Simulation summary

At the HSE06+D3(BJ) level, C₁₇H₂₂B₁₀ (#2) shows a theoretical bandgap energy of 2.64 eV.
At the EAM (force field) level, ZrPd2Cu (I4/mmm) (remark: doubtful: it relaxed to a cell whose proportions differ from the given one's by over 8%) shows a mean atomic volume of 16.1 Å³ per atom.
According to PBEsol+DMFT, Fe₅B₂Pb (#140) has a largest local d moment surviving at long times in the paramagnet of 1.183 μB, a largest instantaneous d-shell magnetic moment of 2.031 μB and a quasiparticle mass enhancement factor m*/m_b of 3.070.
At the BEEF-vdW level, Ni₈CuRhAl₁₀ (#139) ((001)-plane biaxial strain: +1.5%) shows a theoretical bandgap energy of 0.00 eV.
According to r²SCAN, MgRh₄Al₃ (#65) ((001)-plane biaxial strain: +0.5%) has a maximum first-shell Rh–neighbour separation r_max of 3.115 angstrom and a lattice strain Δd/d_0 of the (001) planes of -0.324 %.
At the PET-OMat-S (machine-learned potential) level, RbKCuP (P21/m) shows a K_0 of 20 GPa.
At the SevenNet-l3i5 (machine-learned potential) level, Pd₃Al₇ (#229) shows a formation energy per atom of -0.59 eV per atom.
According to LDA, Mo₄NiGaC₂ (#187) has a density of states within about 0.2 eV of the Fermi energy of 0.817 states/eV per atom.
According to r²SCAN, Lu₃O (#193) ((10-10)-plane biaxial strain: -0.8%) has a mean atomic volume of 21.3 Å³ per atom.
According to SevenNet-l3i5 (machine-learned potential), Hg₅Se₃Te₂ (#44) has a Hill shear modulus of 11.58 GPa, a Young's modulus (Voigt–Reuss–Hill average) of 31.50 GPa, a Poisson's ratio ν_H in the Hill approximation of 0.361, a speed of sound (longitudinal, polycrystalline) of 2.666 km/s, a polycrystalline shear wave velocity of 1.244 km/s and a Θ_D (elastic) of 129.8 K.
According to rev-vdW-DF2, AuCl3 (P21/c) (at 8 GPa) has an electron effective mass m* of 1.39 mₑ.
At the HISS+SOC level, C₁₃H₉BrN₂O₂Te (#14) (remark: doubtful) shows an electron effective mass m* of 3.65 mₑ.
At the r²SCAN level, kesterite Ag₂ZnSiS₄ (remark: without LO-TO splitting) shows a maximum zone-center phonon frequency (no LO-TO splitting) of 494 cm^-1.
At the PBEsol level, Hf2TaTiO8 (C222) shows a magnetic moment per atom of 0.05 μ_B/atom.
According to PET-OMat-S (machine-learned potential), LT-TiPtGe ((110)-plane biaxial strain: +2.4%) has a strain energy of 15.29 meV per atom and a mean in-plane stress σ_∥ (positive = tensile) of 5.553 GPa.
According to HSE06+D3(BJ), VNi₂Te₆ (#12) (remark: doubtful: it includes the strain energy of another functional's geometry) has a formation energy per atom of -0.30 eV per atom.
According to r²SCAN, RuPtCoAl₃ (#99) has a density of states within about 0.2 eV of the Fermi energy of 0.286 states/eV per atom, a degree of spin polarisation around E_F of 4.72 % and a maximum spin magnetic moment on a single atom of 0.644 μB.
At the HSE06 level, Sc₂Hf₅ZrN₈ (#139) (pressure: 6 GPa) shows a theoretical bandgap energy of 0.00 eV.
At the HSE12 level, Pt₇Ni₅ (#25) ((010)-plane biaxial strain: -1%) shows a magnetic moment per atom of 0.63 μ_B/atom.
At the SCAN level, LaPd₆Pb (#123) shows a density of states within about 0.2 eV of the Fermi energy of 0.250 states/eV per atom.
According to r²SCAN, RuAl₂ (#139) (ε_[001] = +0.5%, uniaxial) has an average Poisson strain of -0.125 %.
According to PBEsol, Pb₃Cd₂Sn₃S₈ (#8) has a formation energy per atom of -0.50 eV per atom.
According to r²SCAN, Rb2PdO2 (Immm) has a mean atomic volume of 18.0 Å³ per atom.
At the PBEsol level, MnRh2Ge4 (P4/mmm) shows a formation energy per atom of -0.26 eV per atom.